Simulation summary

LiMgAs(1 1 0) slab (F4̄3m, cubic), 11.0 Å thick by DFT (LDA) (remark: doubtful: it includes the strain energy of another functional's geometry) => E_surf 0.79 J/m2
ZrAlN2 (P-3m1), (10-10) surface, 7.8 Å film by DFT-PBE => E_surf 1.74 J/m2
PdNiSi₂(0 0 1) slab (P2₁/m, monoclinic), 5.8 Å thick by rev-vdW-DF2 (remark: doubtful: it includes the strain energy of another functional's geometry) => E_surf 1.92 J/m2
β-Nb₂N(101̄0) slab, 4.6 Å thick by DFT-PBEsol => E_surf 2.88 J/m2
TaNbN2 (P-6m2), (11-20) surface, 7.4 Å film by DFT-PBE => E_surf 2.95 J/m2
NbMo(0 1 0) slab (Cmmm, orthorhombic), 11.5 Å thick by DFT (LDA) (remark: doubtful: it includes the strain energy of another functional's geometry) => E_surf 3.09 J/m2
SnGeO4 (Cmmm), (100) surface, 13.1 Å film by vdW-DF-cx (remark: doubtful: it includes the strain energy of another functional's geometry) => E_surf 1.29 J/m2
Ti₃NbN₄(112̄0) slab (R3̄m, rhombohedral), 6.0 Å thick by WC (remark: doubtful: it includes the strain energy of another functional's geometry) => E_surf 2.96 J/m2
Zr₃N₂(0001) slab (R3̄c, rhombohedral), 5.2 Å thick by PET-MAD-S 1.6 (machine-learned potential) => E_surf 2.58 J/m2
PdNiInSb(1 0 0) slab (Pmn2₁, orthorhombic), 5.5 Å thick by PET-OMat-S (machine-learned potential) => E_surf 0.88 J/m2
AuAg(101̄1) slab (R3̄m, rhombohedral), 10.1 Å thick by DFT-PBE => E_surf 0.84 J/m2
Ir₄Pt(1 1 0) slab (I4/m, tetragonal), 8.6 Å thick by DFT-PBEsol => E_surf 3.36 J/m2
ordered W₀.₅Mo₀.₅(1 0 0) slab (Cmmm, orthorhombic), 7.9 Å thick by DFT-PBE (remark: doubtful: it includes the strain energy of another functional's geometry) => E_surf 3.72 J/m2
NbP (I41md), (110) surface, 5.9 Å film by PET-OMAD-S+D3(BJ) (machine-learned potential) => E_surf 3.25 J/m2
ZrTaC₂(1 1 0) slab (P4/mmm, tetragonal), 6.8 Å thick by DFT-PBE (remark: doubtful: it includes the strain energy of another functional's geometry) => E_surf 1.45 J/m2
TiPtSi2 (Pmn21), (100) surface, 8.0 Å film by DFT (LDA) (remark: doubtful: it includes the strain energy of another functional's geometry) => E_surf 1.42 J/m2